Simulation summary

## AlN (P-6m2)
PBE+D3(BJ) results
relative energy vs. the sphalerite-type polymorph: 753.8 meV/atom

## moissanite-6H (silicon carbide), initially P63mc
DFT (PBEsol) results
relative energy vs. the sphalerite-type polymorph: -1.17 meV/atom

## wurtzite ZnSe (P63mc)
PBE+D3(BJ) results
relative energy vs. the sphalerite-type polymorph: 5.55 meV/atom

## wurtzite gallium phosphide
DFT (PBEsol) results
remark: doubtful: it includes the strain energy of another functional's geometry
relative energy vs. the sphalerite-type polymorph: 7.84 meV/atom